DFT results

BiOsSe (space group P21/c) | DFT-r2SCAN | B0 131 GPa
Rb5Ga12Ge14As8 (space group F-43m) | r²SCAN+rVV10 | B0 55 GPa